DFT results

LaBiO3 (R3c, No. 161) by HSE → net moment 0.0 μB per atom
orthorhombic LaYO3 (Pnma, No. 62) by r²SCAN → net moment 0.0 μB per atom
Mg2SiO4 (Fd-3m, No. 227) by HSE → net moment 0.0 μB per atom
TlCoTe2 (P-3m1) by r2SCAN+rVV10 → net moment 0.0 μB per atom